non-crystalline In–Ga–Zn oxide with [In]:[Ga]:[Zn] = 1:3:2, defect-free, quenched sample 2 / LAK ΔSCF on r²SCAN geometries (remark: such values missed their lab check; a learned potential made the glass) / avg. O 1s − In 3d BE separation shift (sample minus In2O3 crystal): 0.27 eV / change in mean [BE(O 1s) − BE(Ga 2p)] vs. crystalline β-Ga2O3: -0.17 eV / avg. O 1s − Zn 2p BE separation shift (sample minus ZnO crystal): -0.32 eV